First-principles data

With DFT-PBEsol, we obtain for the band of the Si-O stretch of OH bonded to Si (mixed with the motion of the slab's own bonds; bend of OH bonded to Si; 7 modes per cell) at the reacting site after the step O-H* + RuCpEt(CO)2 → O-Ru(C5H5)(CO)2* + C2H6 on low-cristobalite SiO2(101) (single-silanol coverage: 4.9 nm⁻²) (slab model with a cell area of 1.6 nm²) (remark: not checked against measurements; the product may have lower forms) an infrared intensity (per cell, field normal to the surface) of 280 km/mol.